Calculated properties

| compound | case | method | remark | quadrupole coupling C_Q of ¹⁷O [MHz] |
|---|---|---|---|---|
| amorphous In-Ga-Zn oxide (In:Ga:Zn = 5:1:3) | O atom (bonded to 1 In, 1 Ga and 2 Zn; to 1 Ga and 2 Zn without the defect; 3.39 Å from the defect) at interstitial H (charge -1; as a hydroxyl; nearest metals Zn at 2.5 Å, Zn at 2.6 Å, Zn at 2.6 Å, In at 2.9 Å and In at 2.9 Å) | HSE06 on r2SCAN geometries | such values missed their lab check; a learned potential made the glass; metals trap two of the electrons, and in HSE06 such forms are almost never as stable as charge +1; includes a lasting rearrangement of the glass | 2.67 |